First-principles data

At the HSE06 ΔSCF on r2SCAN geometries level, an In atom (with a share of the trapped electrons; neighbours O at 2.11, 2.12 and 2.13 Å; nearest metal Ga at 2.62 Å; 5.15 Å from the defect) at an O vacancy holding one H (charge -1; as H on metal; the missing O was bonded to 3 Ga; nearest metals Ga at 1.8 Å, Ga at 1.8 Å, Ga at 2.6 Å, Ga at 3.4 Å and Ga at 3.5 Å) in amorphous indium-gallium oxide (1:5 In:Ga) (remark: not checked against measurements; a learned potential made the glass; metals trap two of the electrons, and in HSE06 such forms are almost never as stable as charge +1; includes a lasting rearrangement of the glass; without the cell's charged background, about 0.2 eV higher per unit of positive charge) shows a core-level In 3d binding-energy shift (relative to its element's mean in the defect-free film) of -0.13 eV. At the HSE06 ΔSCF on r2SCAN geometries level, an In atom (neighbours O at 2.09, 2.11, 2.16 and 2.25 Å; H at 1.77 Å; nearest metal In at 3.21 Å; 1.77 Å from the defect) at interstitial H (charge -1; as H on metal; nearest metals In at 1.8 Å, Zn at 2.0 Å, In at 2.6 Å, Ga at 3.0 Å and Ga at 3.2 Å) in amorphous In-Ga-Zn oxide (In:Ga:Zn = 4:1:1) (remark: not checked against measurements; a learned potential made the glass; usually not the lowest form at this charge; without the cell's charged background, about 0.2 eV higher per unit of positive charge) shows a core-level In 3d binding-energy shift (relative to its element's mean in the defect-free film) of 0.21 eV. At the HSE06 ΔSCF on r2SCAN geometries level, an In_{Ga}-Zr_{Ga} pair in monoclinic Ga2O3 (charge +1, on the Ga site with 6 O at 1.94 to 2.07 Å, atom: In with 6 O at 2.06 to 2.23 Å, part of the defect) (remark: such values missed their lab check, which had only other elements) shows a core-level In 3d binding-energy shift (relative to In on Ga's site at charge 0) of 0.42 eV. According to r2SCAN ΔSCF, an In atom (with a share of the trapped electrons; neighbours O at 2.14, 2.19, 2.25 and 2.58 Å; H at 2.10 Å; nearest metal Ga at 2.63 Å; 1.72 Å from the defect) at an O vacancy holding one H (charge -1; as H on metal; the missing O was bonded to 1 In and 2 Ga; nearest metals In at 1.7 Å, Ga at 1.9 Å, Ga at 1.9 Å, Ga at 3.2 Å and Ga at 3.6 Å) in amorphous InGaZnO_x (In/Ga/Zn molar ratio 1/4/1) (remark: not checked against measurements; a learned potential made the glass; metals trap two of the electrons, and in HSE06 such forms are almost never as stable as charge +1; without the cell's charged background, about 0.2 eV higher per unit of positive charge) has a core-level In 3d binding-energy shift (relative to its element's mean in the defect-free film) of -0.31 eV. At the LAK ΔSCF on r2SCAN geometries level, an In atom (neighbours O at 2.01, 2.03, 2.07 and 2.11 Å; nearest metal Zn at 2.96 Å) in amorphous InGaZnO_x (In/Ga/Zn molar ratio 1/3/6) (non-defective cell, melt-quench realization 7) (remark: not checked against measurements; a learned potential made the glass) shows a core-level In 3d binding-energy shift (relative to its element's mean in the defect-free film) of 0.32 eV. According to LAK ΔSCF on r2SCAN geometries, an In atom (with a share of the trapped electrons; neighbours O at 2.15, 2.26, 2.28 and 2.31 Å; nearest metal Zn at 2.63 Å; 3.48 Å from the defect) at interstitial H (charge -1; as a hydroxyl; nearest metals Zn at 2.5 Å, Zn at 2.5 Å, In at 2.6 Å, In at 2.9 Å and In at 3.1 Å) in amorphous indium-zinc oxide (1:1 In:Zn) (remark: not checked against measurements; a learned potential made the glass; it may ionize in a larger cell; metals trap two of the electrons, and in HSE06 such forms are almost never as stable as charge +1; includes a lasting rearrangement of the glass; without the cell's charged background, about 0.2 eV higher per unit of positive charge) has a core-level In 3d binding-energy shift (relative to its element's mean in the defect-free film) of -0.25 eV. At the LAK ΔSCF on r2SCAN geometries level, an In atom (with a share of the trapped electrons; neighbours O at 2.13, 2.20, 2.23, 2.23 and 2.42 Å; nearest metal Ga at 3.07 Å; 1.98 Å from the defect) at an O vacancy (charge 0; the missing O was bonded to 3 In and 1 Ga; nearest metals Ga at 1.6 Å, In at 2.0 Å, In at 2.6 Å, In at 2.6 Å and In at 3.6 Å) in amorphous In-Ga-Zn oxide (In:Ga:Zn = 3:2:1) (remark: not checked against measurements; a learned potential made the glass) shows a core-level In 3d binding-energy shift (relative to its element's mean in the defect-free film) of -0.23 eV. According to r2SCAN ΔSCF, an In atom (with a share of the trapped electrons; neighbours O at 2.12, 2.20, 2.25, 2.40 and 2.59 Å; nearest metal In at 2.70 Å; 2.92 Å from the defect) at interstitial H (charge -1; as a hydroxyl; nearest metals Ga at 2.3 Å, Ga at 2.6 Å, In at 2.6 Å, In at 2.9 Å and Ga at 3.1 Å) in amorphous indium-gallium oxide (1:1 In:Ga) (remark: not checked against measurements; a learned potential made the glass; metals trap two of the electrons, and in HSE06 such forms are almost never as stable as charge +1; includes a lasting rearrangement of the glass; without the cell's charged background, about 0.2 eV higher per unit of positive charge) has a core-level In 3d binding-energy shift (relative to its element's mean in the defect-free film) of -0.04 eV.